Computed values

formula	space group	system	theory	remark	electron affinity [eV]	expt.
ordered MoS1.5Te0.5	P2/m	two-dimensional crystal, 1L nanosheet	r2SCAN+D3(BJ)+SOC	doubtful	4.62	-
BiSnCuTe3 (0 1 0) surface	P21/m	8.5 Å slab	r2SCAN+SOC	-	4.14	-
MnS2	P63mc	two-dimensional crystal, layer count 2	MS1	-	5.59	-
ordered Ge0.75Si0.25 (1 0 0) surface	P21/m	hydrogen-terminated film, 13.7 Å thick	r2SCAN+rVV10	-	3.60	-
ordered Sc0.25In0.25Ga0.5N (0 1 0) surface	C2/m	6.3 Å slab	HSE	-	3.70	-
RhPoBr	C2/m	two-dimensional crystal, layer count 3	HSE06+D3	-	3.90	-
CuSbS2 (1 1 0) surface	C2/c	9.8 Å slab	HSE	doubtful: this k-mesh is coarse for a metal	4.42	CuSbS2 (Pnma): electron affinity 3.43 eV (XPS)
ordered PbSn2S1.5Se1.5 (10-10) surface	P-3m1	7.2 Å slab	HSE12	-	4.19	-
ZnTe (11-20) surface	P6422	11.4 Å slab	HISS	-	4.09	ZnTe (zincblende, F-43m): electron affinity 3.53 eV (300 K)
PdSe6I2	-	two-dimensional crystal	SOGGA	-	4.42	-
BaLiP (11-20) surface	P-6m2	8.7 Å slab	HSE	-	1.77	-
GaO (0 1 0) surface	Immm	9.9 Å slab	r²SCAN	-	2.96	-
GeI2	P-3m1	two-dimensional crystal, layer count 4	TASK	-	3.08	-
Rb3CrH6	Fm-3m	(110) surface, 12.3 Å film	HISS	-	1.29	-
VMo2Se5Te	Cm	two-dimensional crystal, layer count 2	HSE06+D3(BJ)	doubtful	5.51	-
AlMg2NaSe4 (1 0 0) surface	I-42m	9.4 Å slab	BLYP+D3	-	3.36	-
ordered In0.5Al0.5Sb0.5As0.5 (11-20) surface	P3m1	17.3 Å slab	N12	-	3.98	-
Bi2Sb2Ga2Te9	C2/m	sheet, 1 layer	r2SCAN+SOC	-	4.56	-
ordered CdS0.5Se0.5 (11-20) surface	P3m1	6.3 Å slab	HSE06@PBE	-	3.86	-
TlNa4I5 (0 1 0) surface	Immm	13.2 Å slab	WC	-	1.92	-
Cs2SnCl3Br	I4mm	(100) surface, 5.5 Å film	HISS+SOC	-	1.66	-
Zn2CaRb2S4 (0 1 0) surface	C2/m	5.9 Å slab	r²SCAN	-	2.41	-
WScN3 (0 0 1) surface	P21/m	7.5 Å slab	DFT-LDA	-	3.75	-
CoPd2K2S4 (1 1 0) surface	Fmmm	5.3 Å slab	HISS	doubtful: this k-mesh is coarse for a metal	2.71	-
Co2CdF6 (10-10) surface	P-31m	13.4 Å slab	r²SCAN	doubtful: the cell isn't fully relaxed	3.94	-
ordered In0.6Al0.4Sb (11-20) surface	R3m	9.0 Å slab	WC	-	3.78	-
AgMgRbTe2 (1 0 0) surface	I-4m2	13.4 Å slab	r²SCAN	-	2.55	-
chalcopyrite-ordered In0.5Ga0.5As (1 1 0) surface	-	6.2 Å slab	GGA-PBEsol	-	4.65	-
CdFrI3 (0 0 1) surface	C2/m	12.2 Å slab	r²SCAN	-	2.60	-
LaSbP2 (0 1 0) surface	Cm	11.9 Å slab	PBEsol+D3(BJ)	-	4.25	-
As2SSe2	R-3m	two-dimensional crystal, 1L nanosheet	rev-vdW-DF2	-	4.73	-
PbCdSnS3	P3m1	(11-20) surface, 6.0 Å film	sX-LDA	-	4.39	-